Simulation summary

| compound | space group | system | theory | remark | defect formation enthalpy ΔH_f [eV] |
|---|---|---|---|---|---|
| La3Pt8Zn | Cm | neutral Pt vacancy (site 3 of 4), 36-atom cell, from the pure elements | HSE06 | doubtful: it includes the strain energy of another functional's geometry | 2.44 |
| HfZrTiPd4As4 | P1 | neutral As vacancy (next to 4 Pd, 2 Ti and 2 Zr), 33-atom cell, from the pure elements | WC | doubtful: it includes the strain energy of another functional's geometry | 3.19 |
| PbSSeSn | #8 | neutral S-on-Pb antisite (site 1 of 2), 36-atom cell, from the pure elements | HSE06 | doubtful: it includes the strain energy of another functional's geometry | 2.00 |
| ordered CdS₀.₇₅Se₀.₂₅ | #115 | neutral S vacancy defect (site 2 of 2), 32-atom cell, from the pure elements | optB86b-vdW | doubtful: it includes the strain energy of another functional's geometry | 2.76 |
| Sc-Rh-Ga compound ScRh₄Ga₃ | #47 | neutral Ga vacancy defect (next to 6 Ga and 8 Rh), 32-atom cell, from the pure elements | r2SCAN+SOC | doubtful: it includes the strain energy of another functional's geometry | 1.62 |
| La-Y-Zr compound LaY₁₄Zr | #123 | neutral Y vacancy defect (site 5 of 5), 32-atom cell, from the pure elements | r2SCAN+SOC | doubtful: it includes the strain energy of another functional's geometry | 1.79 |
| Cl₆Ge₂Mn | #12 | neutral Cl vacancy defect (1-fold site), 27-atom cell, from the pure elements | LDA | doubtful: it includes the strain energy of another functional's geometry | 3.75 |
| CaLaPt4Sn2 | P-6m2 | neutral La vacancy, 32-atom cell, from the pure elements | r²SCAN | - | 4.48 |
| CdHg2Zn2Te5 | Cm | neutral Te vacancy (site 4 of 5), 30-atom cell, from the pure elements | PET-OMAD-S+D3(BJ) (machine-learned potential) | - | 1.52 |
| LaTiSb2 | P4/nmm | neutral Ti-on-La antisite, 32-atom cell, from the pure elements | N12 | doubtful: it includes the strain energy of another functional's geometry | 3.24 |
| Cd₂S₃Se₃Zn₄ | #6 | neutral Zn vacancy defect (site 2 of 4), 24-atom cell, from the pure elements | HSE06 | doubtful: it includes the strain energy of another functional's geometry | 4.79 |
| ordered Ga₀.₅Al₀.₅Sb | #21 | neutral Ga-on-Al antisite (site 1 of 2), 24-atom cell, from the pure elements | HSE06 | doubtful: it includes the strain energy of another functional's geometry | 0.07 |
| TiNbW2N4 | Amm2 | neutral N interstitial, 24-atom cell, from the pure elements | r2SCAN+SOC | doubtful: it includes the strain energy of another functional's geometry | 4.12 |
| La-Ru-Ir-Pt compound La₈RuIrPt₂ | #10 | neutral Ir-on-Pt antisite, 24-atom cell, from the pure elements | GGA-PBEsol | - | 0.49 |
| TiCu3O4 | P2/m | neutral Cu vacancy (site 3 of 3), 32-atom cell, from the pure elements | r²SCAN | - | 1.03 |
| SeSi₂ | - | neutral Si-on-Se antisite in a sheet, 24-atom cell, Se-rich | SCAN | doubtful: it includes the strain energy of another functional's geometry | 2.57 |